DFT results

## monoclinic HfO2 (space group P2_1/c), In–Ti defect pair (In_{Hf}–Ti_{Hf}), charge 0, spin 1/2, about C1 symmetry, nucleus: Hf with 7 O at 2.04 to 2.21 Å, 2.21 Å from the atom with the most spin
r²SCAN on HSE06 geometries results
remark: a lower, rearranged state exists
spin-up minus spin-down electron count in the atom's Voronoi cell: -0.012 electrons

## 4H-SiC (space group P63mc), O on C's site next to S on C's site, 4H polytype, charge +1, spin 1/2, on the hexagonal site of C and the hexagonal site of C, about C1 symmetry, nucleus: Si with 3 C at 1.83 to 1.85 Å and 1 S at 2.17 Å, 4.55 Å from the atom with the most spin
HSE results
remark: probably depends on the cell's size; sensitive to the k-mesh
spin-up minus spin-down electron count in the atom's Voronoi cell: 0.011 electrons
net s-electron spin within the atom's projector augmented-wave sphere: 0.005 electrons
p-projected spin magnetization within the atom's PAW sphere: 0.003 electrons